{"formula": "amorphous Sn22.7Zn6.9Si3.6Ga2.9O63.9", "xc": "r²SCAN", "remark": "a learned potential made the glass", "ε(0)": 13.326}
{"formula": "amorphous Sn19.1Ga14.7Zn2.9O63.2", "xc": "r²SCAN", "remark": "a learned potential made the glass", "ε(0)": 13.894}
{"formula": "amorphous Si26.1Y8.7O65.2", "xc": "r²SCAN", "remark": "a learned potential made the glass", "ε(0)": 7.004}
{"formula": "amorphous Zr43Si31Ta26 oxide", "xc": "r²SCAN", "remark": "a learned potential made the glass", "ε(0)": 13.708}